Simulation summary

harmonic transition-state theory on rev-vdW-DF2 gives the reaction CH3O* → HCHO* + H* on Rh(100) (remark: this method missed its lab check on barriers) a log10 of the forward rate constant in s⁻¹ (200 °C) of 8.5, a log10 of the forward rate constant in s⁻¹ (300 °C) of 9.2, a log10 of the forward rate constant in s⁻¹ (400 °C) of 9.7 and a log10 of the backward rate constant in s⁻¹ (300 °C, per site at unit coverages) of 5.1.